Computed values

Task: estimate the r2SCAN result for the F–F complex (F$_\text{O}$–F$_\text{O}$) in monoclinic ordered Hf$_{0.5}$Zr$_{0.5}$O$_{2}$ (space group Pc) (polar orthorhombic structure, (001) planes alternately occupied by hafnium and zirconium, -2 charge state, first oxygen site having 2 Zr neighbors at 2.04–2.16 Å and 1 Hf at 2.13 Å, the second having 2 Zr at 2.03–2.16 Å and 1 Hf at 2.13 Å) (remark: such values missed their lab check, which had only other elements).
Answer: initial-state Zr 3d binding-energy shift from the perfect crystal (one atom 1.9 Å from the defect's centre) -1.46 eV, initial-state Hf 4f binding-energy shift from the perfect crystal (one atom 2.2 Å from the defect's centre) -0.01 eV, initial-state Zr 3d binding-energy shift from the perfect crystal (one atom 2.7 Å from the defect's centre) -1.19 eV, initial-state Hf 4f binding-energy shift from the perfect crystal (one atom 2.9 Å from the defect's centre) -0.07 eV, initial-state Zr 3d binding-energy shift from the perfect crystal (one atom 3.5 Å from the defect's centre) -0.07 eV and initial-state Hf 4f binding-energy shift from the perfect crystal (one atom 3.8 Å from the defect's centre) -0.46 eV